formula & symmetry & system & functional & workfunction [eV] \\
\hline
(010) Mo$_2$Nb$_3$W surface & Cm & 9.6 Å thick film & HSE06 & 3.84 \\
(110) CuTa$_2$W surface & P4/mmm & 9.2 Å thick film & PBEsol & 4.85 \\
(010) Al$_2$MoTi surface & Imm2 & 6.3 Å thick film & r2SCAN & 4.37 \\
(110) CaMgYZn surface & P4mm & 7.6 Å thick film & HSE12s & 3.18 \\
(10$\bar{1}$0) Au$_2$PdZn$_3$Zr$_3$ surface & P$\bar{6}$2m & 12.9 Å thick film & r2SCAN & 4.14 \\
(100) SbSr$_2$ surface & I4/mmm & 12.4 Å thick film & HSE03 & 2.59 \\
(110) Ga$_8$Sn surface & I4/mmm & 6.1 Å thick film & HLE17 & 4.99 \\
(010) GePtZr surface & Pnma & 7.9 Å thick film & r²SCAN+D3(BJ)-ATM & 4.40 \\